Computed values

Task: estimate the r²SCAN+U result for Sr3Cr2MoO9 in P-3m1.
Answer: largest sphere-integrated spin magnetisation 2.27 μB

Q: What does r²SCAN+rVV10 give for technetium(IV) iodide (TcI₄) in P2/c?
A: The largest sphere-integrated spin magnetisation is 2.07 μB.

Q: What does r²SCAN+U give for C₂Fe₂O₇ in P321?
A: The largest sphere-integrated spin magnetisation is 3.66 μB, the average spin splitting within 1 eV below the valence band maximum is 0.006 eV, the avg. spin splitting (CBM to CBM + 1 eV) is 0.001 eV and the stabilization energy of the best altermagnetic state over the best competing magnetic state is 0.2 meV per magnetic atom.

Task: estimate the r2SCAN result for BiMnO₆Pt in P4₂nm.
Answer: largest sphere-integrated spin magnetisation 2.96 μB and stabilization energy of the best altermagnetic state over the best competing magnetic state -1.2 meV per magnetic atom